DFT results

r²SCANh gives Ca3Ti2O7 (Cmc21) a magnetic moment of 0.0 μB per atom. r2SCAN meta-GGA predicts that La₄Ru (I4₁/amd, no. 141) has a magnetic moment of 0.0 μB per atom. r2SCAN meta-GGA predicts that Pd₄TlAs₃ (Imm2, no. 44) has a magnetic moment of 0.0 μB per atom. r2SCAN meta-GGA predicts that MnSc2O4 (Fd-3m) has a magnetic moment of 0.0 μB per atom. r2SCAN meta-GGA gives TaMn₂B₄ (Immm, no. 71) a magnetic moment of 0.7 μB per atom. r2SCAN meta-GGA gives LiMgH₃ (R3c, no. 161) a magnetic moment of 0.0 μB per atom. r2SCAN meta-GGA gives ZrInSn (Cmcm) a magnetic moment of 0.0 μB per atom. HSE06 hybrid DFT predicts that SrGd₂O₄ (Pnma, no. 62) has a magnetic moment of 0.0 μB per atom. r2SCAN meta-GGA gives HfTaBeSi (P2₁/m, no. 11) a magnetic moment of 0.0 μB per atom. r2SCAN meta-GGA predicts that KNi₂S₂ (I4/mmm, no. 139) (remark: the magnetic order is undecided) has a magnetic moment of 0.6 μB per atom. r2SCAN meta-GGA gives ScNiSi3 (Cmmm) a magnetic moment of 0.0 μB per atom. r2SCAN meta-GGA predicts that Ni₄Zn (I4/m, no. 87) has a magnetic moment of 0.4 μB per atom. r2SCAN meta-GGA gives Mn₃CoGe (P2₁3, no. 198) (remark: the magnetic order is undecided) a magnetic moment of 1.6 μB per atom. r²SCAN+rVV10 gives CrWSe₄ (P6̄m2, no. 187) (remark: the magnetic order is undecided) a magnetic moment of 0.0 μB per atom. r2SCAN meta-GGA predicts that Li2SnTe3 (Cc) has a magnetic moment of 0.0 μB per atom. r2SCAN meta-GGA predicts that CaCu2O4 (I41/a) has a magnetic moment of 0.0 μB per atom. r2SCAN meta-GGA gives Y₃NiAlSe₇ (P6₃, no. 173) a magnetic moment of 0.0 μB per atom. r2SCAN meta-GGA gives CaCu₄Sn (F4̄3m, no. 216) a magnetic moment of 0.0 μB per atom. HSE06 hybrid DFT gives Ca₂BiMnO₆ (P1̄, no. 2) a magnetic moment of 0.0 μB per atom. r²SCAN+rVV10 predicts that RbNaPbO₃ (Cmcm, no. 63) has a magnetic moment of 0.0 μB per atom. r2SCAN meta-GGA predicts that MnNi4Al3 (Im-3m) has a magnetic moment of 0.0 μB per atom. r2SCAN meta-GGA gives Cu₂SiSe₃ (Cc, no. 9) a magnetic moment of 0.0 μB per atom. r2SCAN meta-GGA predicts that GdB (Cmcm, no. 63) has a magnetic moment of 0.0 μB per atom. r2SCAN meta-GGA gives Ba2YFe3O8 (P4/mmm) a magnetic moment of 0.0 μB per atom. r²SCAN+rVV10 gives Heusler ScCu2In (Fm-3m) a magnetic moment of 0.0 μB per atom. r2SCAN meta-GGA predicts that LiBaP (P6₃/mmc, no. 194) has a magnetic moment of 0.0 μB per atom. HSE06 hybrid DFT predicts that Li4Fe3GaO8 (R-3m) has a magnetic moment of 0.9 μB per atom. r²SCAN+rVV10 predicts that Mn₃N (P6₃22, no. 182) has a magnetic moment of 0.0 μB per atom. r2SCAN meta-GGA gives Cs₂MnS₂ (Ibam, no. 72) a magnetic moment of 0.0 μB per atom. r2SCAN meta-GGA predicts that CaSeO₃ (P2₁, no. 4) has a magnetic moment of 0.0 μB per atom. r2SCAN meta-GGA predicts that ThNb2C2 (C2/c) has a magnetic moment of 0.0 μB per atom. r2SCAN meta-GGA gives Fe₄Ni₅Zn (Pmmm, no. 47) (remark: the magnetic order is undecided) a magnetic moment of 1.4 μB per atom.